Computed values

r2SCAN+rVV10 predicts that the (100) facet of LaNiCuSi2 (lanthanum nickel copper silicide) (P4/nmm) (8.2-Å-thick slab) has a surface energy of 1.74 J/m².
r2SCAN meta-GGA gives the (110) surface of Hf5MoRu4 (P4/mmm) (9.1 Å film) a density of states within about 0.2 eV of the Fermi level of 0.834 states/eV per atom.
DFT-LDA predicts that a neutral titanium-on-lithium antisite defect in LiTi3O6 (lithium titanium oxide) (R3) (pure-element reservoirs, 40-atom supercell) (remark: doubtful: it includes the strain energy of another functional's geometry) has a formation energy of -0.78 eV.
rev-vdW-DF2 gives CV2 (P-3m1) a density of states within about 0.4 eV of the Fermi level of 0.655 states/eV per atom.
HSE06 hybrid DFT predicts that MoW3Os2Te8 (molybdenum tungsten osmium telluride) (P1) has a density of 9.484 g/cm³, a mean distance to the nearest neighbour of 2.668 Å, a lattice constant a of 7.071 Å, a lattice constant b of 7.091 Å, a lattice constant c of 7.209 Å and a mean distance from Mo to its 9 nearest neighbours of 2.737 Å.
GGA-PBEsol predicts that a neutral tin monovacancy (site 1 of 2) in Fe-Sn compound Fe3Sn4 (C2/m) (in the iron-rich limit, using a cell of 28 atoms) has a formation energy of 2.41 eV.
HISS gives a strontium-on-sodium substitution in cubic NaO3Cl (substituted fraction x = 1/8) a calculated widest gap near the Fermi level of 6.514 eV, a calculated gap between filled and empty levels of 0.082 eV, a net spin moment of the cell of 1 μB and a largest spin moment on one atom of 0.075 μB.
r2SCAN meta-GGA predicts that Hf substituting for Ti in Ti2NbSn (P4/mmm) (1 in 16) has a lattice constant a of 4.445 Å, a lattice constant c of 3.648 Å, a mean distance from the doped site to its 12 nearest neighbours of 2.995 Å and a change in volume per atom of 0.935 %.